Computed values

formula, space group, case, theory, result
ZrSnS₄, -, free-standing 2D crystal, PBE, avg. NN distance r_NN 2.571 Å; distance between the outermost atomic planes 2.932 Å; lattice constant a 3.678 Å; b-axis lattice constant 6.476 Å; average S-site bond length (3 nearest neighbors) 2.594 Å
ferroelectric LiTaO3, R3c, "+3.6% biaxial strain in the (0001) plane, other dimensions held", PBE, avg. NN distance r_NN 1.996 Å; shortest Li nearest-neighbour distance 2.249 Å; maximum first-shell Li–neighbour separation r_max 2.293 Å
TiMoN₂, #174, "under biaxial strain of +1.6% in the (0001) plane, other dimensions fixed", r2SCAN, avg. NN distance r_NN 2.030 Å; shortest Ti nearest-neighbour distance 1.974 Å; maximum first-shell Ti–neighbour separation r_max 2.150 Å
ordered WS₀.₂₅Se₁.₇₅, #156, "under biaxial strain of +2.4% in the (0001) plane, other dimensions fixed", rev-vdW-DF2, avg. NN distance r_NN 2.542 Å; shortest Se nearest-neighbour distance 2.558 Å; maximum first-shell Se–neighbour separation r_max 2.567 Å
Sn5S3Se7, P3m1, "+3% biaxial strain in the (0001) plane, other dimensions held", r2SCAN+D3(BJ), avg. NN distance r_NN 2.696 Å; shortest S nearest-neighbour distance 2.643 Å; maximum first-shell S–neighbour separation r_max 2.645 Å
Sc2GaAlO6, P-6m2, "-3.6% biaxial strain in the (11-20) plane, other dimensions held", PBEsol, avg. NN distance r_NN 1.884 Å; shortest O nearest-neighbour distance 1.798 Å; maximum first-shell O–neighbour separation r_max 2.089 Å
ordered GaP₀.₅As₀.₅, #156, in the In₂PAs lattice, PBEsol, avg. NN distance r_NN 2.565 Å; average Ga-site bond length (4 nearest neighbors) 2.591 Å
H₄InNF₄, #140, in the H₄GaNF₄ lattice, PBE+D3(BJ), avg. NN distance r_NN 1.526 Å; average In-site bond length (6 nearest neighbors) 2.025 Å
YVZr2, P3m1, on the lattice of YHfZr2, PBE, avg. NN distance r_NN 3.029 Å; average V-site bond length (12 nearest neighbors) 3.107 Å
platinum monoboride, #194, in the LiB lattice, r2SCAN, avg. NN distance r_NN 1.934 Å; average Pt-site bond length (3 nearest neighbors) 2.319 Å
TiSi₄C₅, #160, "under biaxial strain of +2.4% in the (112̄0) plane, other dimensions fixed", PBE, avg. NN distance r_NN 1.937 Å; shortest Ti nearest-neighbour distance 2.015 Å; maximum first-shell Ti–neighbour separation r_max 2.133 Å
rock salt strontium telluride, #225, "under biaxial strain of +1.6% in the (001) plane, other dimensions fixed", PBEsol, avg. NN distance r_NN 3.304 Å; shortest Te nearest-neighbour distance 3.304 Å; maximum first-shell Te–neighbour separation r_max 3.357 Å
In₅AlP₆, #8, "-3% strain along [001], no Poisson relaxation", PBEsol, avg. NN distance r_NN 2.454 Å; shortest P nearest-neighbour distance 2.347 Å; maximum first-shell P–neighbour separation r_max 2.535 Å
ordered Ge₁.₅Si₁.₅N₄, #174, "+1% strain along [0001], no Poisson relaxation", PBEsol, avg. NN distance r_NN 1.771 Å; shortest N nearest-neighbour distance 1.738 Å; maximum first-shell N–neighbour separation r_max 1.860 Å
ordered EuS₀.₅Te₀.₅, #123, "+2% strain along [001], no Poisson relaxation", PBE, avg. NN distance r_NN 3.109 Å; shortest Te nearest-neighbour distance 3.109 Å; maximum first-shell Te–neighbour separation r_max 3.178 Å
NbSTe, -, "free-standing 2D crystal, in the PtSTe lattice", PBEsol, avg. NN distance r_NN 2.596 Å; distance between the outermost atomic planes 3.225 Å
BaSrP₄O₁₂, #10, applied [100]–[010] shear of +2.25%, PBEsol, avg. NN distance r_NN 1.807 Å; shortest Sr nearest-neighbour distance 2.521 Å; maximum first-shell Sr–neighbour separation r_max 2.556 Å
In4Al4NP7, Cm, on the lattice of Ga4Al4NP7, PBE, avg. NN distance r_NN 2.243 Å
Y3Si6N11, P4bm, "+3% biaxial strain in the (001) plane, other dimensions held", r2SCAN, avg. NN distance r_NN 1.833 Å; shortest Si nearest-neighbour distance 1.705 Å; maximum first-shell Si–neighbour separation r_max 1.779 Å
InGa₄P₃As₂, #160, "+3% strain along [0001], no Poisson relaxation", PBE, avg. NN distance r_NN 2.470 Å; shortest P nearest-neighbour distance 2.435 Å; maximum first-shell P–neighbour separation r_max 2.623 Å
MgZn4S5, R3m, "+3% biaxial strain in the (0001) plane, other dimensions held", LDA, avg. NN distance r_NN 2.338 Å; shortest S nearest-neighbour distance 2.323 Å; maximum first-shell S–neighbour separation r_max 2.463 Å
Sn₂Si₃C₂Ge₃, #160, "under biaxial strain of +2.4% in the (0001) plane, other dimensions fixed", PBEsol, avg. NN distance r_NN 2.227 Å; shortest Sn nearest-neighbour distance 2.186 Å; maximum first-shell Sn–neighbour separation r_max 2.318 Å
V2CrTa3C6, C2/m, "+2.4% biaxial strain in the (100) plane, other dimensions held", PBEsol, avg. NN distance r_NN 2.151 Å; shortest Cr nearest-neighbour distance 2.127 Å; maximum first-shell Cr–neighbour separation r_max 2.158 Å
HfSiO4, I41/amd, +4.5% shear strain between [110] and [001], PBEsol, avg. NN distance r_NN 1.706 Å; shortest Hf nearest-neighbour distance 2.086 Å; maximum first-shell Hf–neighbour separation r_max 2.280 Å